HSE06 on r²SCAN+rVV10 geometries run on Ca-W co-doped m-ZrO₂ (P21/c), 6.25 cat% Ca and 6.25 cat% W, cell and ions relaxed to zero stress, single Zr₂₈Ca₂W₂O₆₄ SQS cell (remark: not checked against measurements) finished: energy relative to the polar Pca21 phase = -48.5 meV per formula unit
HSE06 on r²SCAN+rVV10 geometries run on antipolar o-Hf₀.₅Zr₀.₅O₂ (Pbca) doped with 3.12 cat.% Al and with H on 1.56% of the anion sites, cell and ions relaxed to zero stress, single Zr₁₆Hf₁₅AlO₆₃H SQS cell (remark: not checked against measurements) finished: energy relative to the polar Pca21 phase = -2.5 meV per formula unit
r²SCAN+rVV10 run on HfO₂ in the tetragonal P42/nmc structure with Ho replacing 12.5% of the cations, charge-balanced by vacancies on 3.12% of the O sites, cell and ions relaxed to zero stress, single Hf₂₈Ho₄O₆₂ SQS cell (remark: this method missed its lab check; the tetragonal cell is distorted, and is tetragonal only on average) finished: energy relative to the polar Pca21 phase = -9.0 meV per formula unit
r2SCAN run on O-deficient, Sr-doped monoclinic Hf₀.₇₅Zr₀.₂₅O₂ (P21/c), 3.12% of cation sites holding Sr and 1.56% of O sites empty for charge neutrality, cell and ions relaxed to zero stress, single Hf₂₃Zr₈SrO₆₃ SQS cell (remark: not checked against measurements) finished: energy relative to the polar Pca21 phase = -44.7 meV per formula unit
PBEsol run on antipolar orthorhombic (Pbca) ZrO2 with Tb on 12.5% of the cation sites and compensating vacancies on 3.12% of the O sites, stress-free, one quasi-random Zr28Tb4O62 cell (remark: not checked against measurements; a more distorted form of the stress-free polar phase is lower) finished: energy relative to the polar Pca21 phase = -13.5 meV per formula unit
HSE06 on r²SCAN+rVV10 geometries run on barium and tantalum co-doped o-Hf₀.₅Zr₀.₅O₂ (Pbcn), dopant contents 3.12% Ba and 6.25% Ta of cation sites, cell and ions relaxed to zero stress, single Zr₁₅Hf₁₄Ta₂BaO₆₄ SQS cell (remark: not checked against measurements) finished: energy relative to the polar Pca21 phase = 2.9 meV per formula unit
HSE06 on r²SCAN+rVV10 geometries run on tetragonal (P42/nmc) ZrO2 with La on 3.12% of the cation sites, Sc on 3.12% of the cation sites and compensating vacancies on 1.56% of the O sites, stress-free, one quasi-random Zr30LaScO63 cell (remark: the same calculation in r2SCAN+rVV10 missed its lab check) finished: energy relative to the polar Pca21 phase = 9.2 meV per formula unit
r²SCAN+rVV10 run on silicon and cerium co-doped ZrO₂, antipolar orthorhombic phase (Pbca), at 6.25% and 6.25% of cation sites, respectively, cell and ions relaxed to zero stress, single Zr₂₈Si₂Ce₂O₆₄ SQS cell (remark: not checked against measurements) finished: energy relative to the polar Pca21 phase = 3.7 meV per formula unit
PBEsol run on tetragonal (P42/nmc) ZrO2 with La on 6.25% of the cation sites and F on 3.12% of the anion sites, stress-free, one quasi-random Zr30La2O62F2 cell (remark: the same calculation in r2SCAN+rVV10 missed its lab check) finished: energy relative to the polar Pca21 phase = 15.9 meV per formula unit
PBEsol run on antipolar orthorhombic (Pbca) HfO2 with Tm on 12.5% of the cation sites and compensating vacancies on 3.12% of the O sites, stress-free, one quasi-random Hf28Tm4O62 cell (remark: not checked against measurements) finished: energy relative to the polar Pca21 phase = -3.3 meV per formula unit
PBEsol run on barium and niobium co-doped o-Hf₀.₅Zr₀.₅O₂ (Pbcn), dopant contents 6.25% Ba and 12.5% Nb of cation sites, cell and ions relaxed to zero stress, single Hf₁₃Zr₁₃Nb₄Ba₂O₆₄ SQS cell (remark: not checked against measurements) finished: energy relative to the polar Pca21 phase = 12.3 meV per formula unit
PBEsol run on non-polar orthorhombic (Pbcn) Hf0.25Zr0.75O2 with Ti on 3.12% of the cation sites, stress-free, one quasi-random Zr24Hf7TiO64 cell (remark: not checked against measurements) finished: energy relative to the polar Pca21 phase = 86.7 meV per formula unit